crystal & space group & theory & result \\
\hline
AgMgPd3 & No. 15 & DFT-r2SCAN & mean Bader charge (Mg) 1.60 e; mean Bader charge (Pd) -0.49 e; mean Bader charge (Ag) -0.13 e \\
Al9BaPd & No. 194 & DFT-r2SCAN & states at the Fermi level per eV per atom of its element (Ba 5d) 0.34; states at the Fermi level per eV per atom of its element (Pd 4d) 0.11; states at the Fermi level per eV per atom of its element (Al 3p) 0.20 \\